First-principles data

With DFT (PBEsol), we obtain for the (110) surface of La2OSe2 (Cmc21) (8.0 Å film) an electron affinity of 3.01 eV.